First-principles data

Ru(0001), with a quarter layer of O in hcp hollows (2×2), band of the antisymmetric Ru-C stretch of CH bonded to two C and Ru (mixed with the skeletal bend at CH bonded to two C and Ru; the higher in wavenumber of 2 such; one mode per cell) at the reacting site after the step RuCp2 → C10H9Ru* + H* (RuCp2 dissociates at a C-H bond of a ring), 1.0 nm² cell; r2SCAN+rVV10 (remark: not checked against measurements; the product may have lower forms); infrared intensity per cell for polarization perpendicular to the surface 0.0 km/mol
amorphous SiO2 with 4.1 OH per nm², band of the O-H stretch of hydrogen-bonded OH bonded to Si (the lower in wavenumber of 2 such; one mode per cell) at the reacting site after the step O-H* + O-Hf(OH)3* → (O)2Hf(OH)2* + H2O (earlier: HfCl4 binds at O-H and loses Cl as HCl, then H2O replaces the grafted group's Cl with OH, releasing HCl (three times)), 1.5 nm² cell; PBEsol (remark: not checked against measurements; one small patch, and a learned potential made the glass; the product may have lower forms); infrared intensity per cell for polarization perpendicular to the surface 340 km/mol
β-Si3N4(0001) with surface densities of 6.0 nm⁻² for NH2 and 6.0 nm⁻² for NH, band of the symmetric N-H stretch of hydrogen-bonded NH2 bonded to Hf and Si (one mode per cell) at the reacting site after the step N-H* + HfI4 → N-HfI3* + HI, 1.5 nm² cell; PBEsol (remark: not checked against measurements; the product may have lower forms; rough, from few k-points); absolute IR intensity A per cell (E ∥ surface, both directions summed) 250 km/mol
In0.5Ga0.5P(001)-(2×2):H, band of the bend of PH bonded to Ga, In and P (the higher in wavenumber of 2 such; one mode per cell) at the reacting site before the step Zn(CH3)2(g) + H* → ZnCH3* + CH4(g) (at a surface P atom; with one H on each dimer), 1.3 nm² cell; rev-vdW-DF2 (remark: not checked against measurements); infrared intensity per cell for polarization perpendicular to the surface 0.1 km/mol
bare InP(110), band of the C-H stretch of CH3 bonded to N (the lower in wavenumber of 2 such; one mode per cell) at the reacting site after the step SiMe3(NMe2) → SiMe3* + NMe2*, 1.5 nm² cell; rev-vdW-DF2 (remark: not checked against measurements; the product may have lower forms); infrared intensity per cell for polarization perpendicular to the surface 13 km/mol
hydroxylated (-111) face of monoclinic-phase HfO2 with singly coordinated OH at 2.3 nm⁻² and bridging OH at 2.3 nm⁻², band of the rock of CH3 bonded to S (2 modes per cell) at the reacting site after the step OH* + MeSO3H → O3SMe* + H2O, 1.3 nm² cell; PBEsol (remark: not checked against measurements; the product may have lower forms); infrared intensity per cell for polarization perpendicular to the surface 2.4 km/mol
H-terminated Si(110) (apart from the reaction site), band of the bend of SiH bonded to three Si (the lower in wavenumber of 2 such; 2 modes per cell) at the reacting site after the step Ge2H6(g) → GeH3* + GeH3* (at two bonded surface atoms (bare Si and bare Ge)), 1.3 nm² cell; PBEsol (remark: not checked against measurements; the product may have lower forms; rough, from few k-points); absolute IR intensity A per cell (E ∥ surface, both directions summed) 470 km/mol
adsorbate-free Ir(111), band of the rock of CH3 bonded to N (the highest in wavenumber of 3 such; one mode per cell) at the reacting site after the step SiMe3* → SiMe2* + Me* (earlier: SiMe3(NMe2) dissociates at its bond to NMe2), 1.0 nm² cell; r2SCAN+rVV10 (remark: not checked against measurements; the product may have lower forms); infrared intensity per cell for polarization perpendicular to the surface 0.7 km/mol
adsorbate-free Mo(110), band of the C-H stretch of CH3 bonded to Ga and Mo (the lower in wavenumber of 2 such; one mode per cell) at the reacting site after the step GaMe3 → GaMe2* + Me*, 1.1 nm² cell; PBEsol (remark: not checked against measurements; the product may have lower forms); infrared intensity per cell for polarization perpendicular to the surface 0.7 km/mol
Ge(100)-(2×1) with the dangling bond of each dimer atom saturated by H, band of the skeletal bend at N bonded to two C and Hf (mixed with the torsion of CH3 bonded to C; skeletal bend at Hf bonded to Ge and three N; the lower in wavenumber of 2 such; one mode per cell) at the reacting site after the step Ge-H* + Hf(NEtMe)4 → Ge-Hf(NEtMe)3* + HNEtMe, 1.3 nm² cell; rev-vdW-DF2 (remark: not checked against measurements; the product may have lower forms); infrared intensity per cell for polarization perpendicular to the surface 0.5 km/mol
adsorbate-free Al(111), band of the antisymmetric C-H stretch of CH3 bonded to Si (the lower in wavenumber of 2 such; 4 modes per cell) at the reacting site after the step SiMe3(NMe2) → SiMe3* + NMe2*, 1.1 nm² cell; PBEsol (remark: not checked against measurements; the product may have lower forms); infrared intensity per cell for polarization perpendicular to the surface 11 km/mol
amorphous InGaZnO4 with 6.9 OH per nm², band of the bend of OH bonded to Hf and In (the higher in wavenumber of 2 such; one mode per cell) at the reacting site after the step O-HfCl3* + H2O → O-HfCl2(OH)* + HCl (earlier: HfCl4 binds at O-H and loses Cl as HCl), 1.2 nm² cell; r2SCAN+rVV10 (remark: not checked against measurements; one small patch, and a learned potential made the glass; other bonds also changed, which the equation doesn't show; the product may have lower forms); infrared intensity per cell for polarization perpendicular to the surface 17 km/mol
hydroxylated hexagonal La2O3(0001) with 10.0 × 10¹⁴ OH per cm², band of the Si-O stretch of O bonded to three La and Si (mixed with the symmetric La-O stretch of O bonded to three La and Si; one mode per cell) at the reacting site after the step O-H* + SiMe3(NMe2) → O-SiMe3* + HNMe2, 1.2 nm² cell; r2SCAN+rVV10 (remark: not checked against measurements; one of several forms of this termination; the product may have lower forms); infrared intensity per cell for polarization perpendicular to the surface 170 km/mol
(110) surface of GaAs with one OH group bonded to each outermost gallium and one hydrogen atom to each outermost arsenic, band of the Ga-O stretch of OH bonded to Ga (4 modes per cell) at the reacting site before the step O-H* + SiMe3(NMe2) → O-SiMe3* + HNMe2, 1.4 nm² cell; PBEsol (remark: not checked against measurements); infrared intensity per cell for polarization perpendicular to the surface 63 km/mol
(10-10) surface of AlN with one NH2 group bonded to each outermost aluminum and one hydrogen atom to each outermost nitrogen, band of the bend of NH bonded to three Al (mixed with the Mo-O stretch of O bonded to Mo; the lower in wavenumber of 2 such; one mode per cell) at the reacting site after the step N-H* + MoO2Cl2 → N-MoO2Cl* + HCl, 0.9 nm² cell; rev-vdW-DF2 (remark: not checked against measurements; the product may have lower forms); infrared intensity per cell for polarization perpendicular to the surface 22 km/mol
OH-terminated α-Al2O3(0001) with 15.3 bridging OH nm⁻², band of the Al-O stretch of OH bonded to two Al and Zn (one mode per cell) at the reacting site after the step O-SiMe3* + ZnEt2 → O-ZnEt* + SiMe3Et (earlier: SiMe3(NMe2) binds at O-H and loses NMe2 as HNMe2), 1.4 nm² cell; rev-vdW-DF2 (remark: not checked against measurements; the product may have lower forms; less sure, as it couples to atoms that were held); infrared intensity per cell for polarization perpendicular to the surface 5.3 km/mol